Simulation summary

## clean Ir(111), surface Ir atom (bonded to 9 Ir, and to Al of the adsorbate; level with the adsorbate-free surface's top heavy atom) beside intact adsorbed AlMe2(OiPr), adsorbed at an areal density of 0.98/nm²
r2SCAN on r2SCAN+rVV10 geometries results
remark: partly dissociated, with a bond stretched by over 18%
Bader charge on Ir in the ground state: -0.54 e
Bader charge on core-ionised Ir, counting the hole's positive charge: -0.64 e